DFT results

| Crystal | Symmetry | System | Functional | Result |
|---|---|---|---|---|
| tetragonal NiRh₄ | I4/m | at 5 GPa | HSE03 | lowest ω_opt(Γ) (< 0 if imaginary) 149.7 1/cm |
| tetragonal MoNb₂Zr | P4/mmm | - | GGA-PBEsol | elastic stiffness constant C13 114.4 GPa; elastic stiffness constant C33 213.6 GPa; elastic stiffness constant C44 45.35 GPa; ħω_p (directional average) 6.336 eV; ab-plane unscreened plasma frequency 6.674 eV; ωp ∥ c 5.599 eV |
| trigonal CsH₆InLiRb | P3m1 | - | r²SCAN+SOC | CBM effective mass 0.45 m_0 |
| trigonal Cd₂MgTe₃ | P3̄m1 | - | GGA-PBEsol | cell volume per atom 26.7 Å³/atom |